{"formula": "BaAg2SiTe2Se2", "sg": "Fmm2", "xc": "r2SCAN+rVV10", "electron effective mass m* [m₀]": 0.20}